DFT results

We ran HSE06 on r2SCAN geometries on a Zn atom (bonded to 4 O; 3.97 Å from the defect) at an O vacancy (charge +2; the missing O was bonded to 1 In, 1 Ga and 2 Zn; nearest metals Ga at 2.4 Å, In at 2.5 Å, Zn at 2.5 Å, Zn at 2.8 Å and Ga at 3.2 Å) in low-density a-InGaZnO4 model with ρ = 5.53 g·cm⁻³ (remark: such values missed their lab check; a learned potential made the glass; the sign means little, as η is near 1) and found that its ⁶⁷Zn quadrupole coupling C_Q (eQV_zz/h) is 16.4 MHz.